At the DFT (PBEsol) level, a (100)-oriented surface of tetragonal Cd4HgTe5 (I-4, tetragonal) (20.5 Å thick film) shows an avg. NN distance r_NN of 2.760 angstrom, a geometric slab thickness excluding atomic radii of 20.00 angstrom and a shortest interatomic contact of 2.649 angstrom.
According to DFT (PBEsol), a (100)-oriented surface of monoclinic VMnSi4 (C2/m, monoclinic) (11.3 Å thick film) (remark: doubtful) has an avg. NN distance r_NN of 2.421 angstrom, a geometric slab thickness excluding atomic radii of 10.19 angstrom and a shortest interatomic contact of 2.323 angstrom.
According to PBE+D3(BJ), a sheet of NbSSe (P-3m1) (1 layer) has an avg. NN distance r_NN of 2.512 angstrom, a thickness between the outermost atoms of 3.245 angstrom and a lattice constant a of 3.373 angstrom.
According to DFT (PBEsol), a (11-20)-oriented surface of rhombohedral ScGaZnO4 (R3m, rhombohedral) (6.5 Å thick film) has an avg. NN distance r_NN of 1.915 angstrom, a geometric slab thickness excluding atomic radii of 5.228 angstrom and a shortest interatomic contact of 1.840 angstrom.